Computed values

r2SCAN + spin-orbit coupling gives orthorhombic K2P2S6 [Immm] a spin splitting of the valence band of 0.00 meV, a valence-band spin-splitting strength αv of 0.00 eV Å, a conduction-band spin splitting Δc of 0.00 meV and a SOC-induced spin-splitting parameter α (conduction band) of 0.00 eV Å.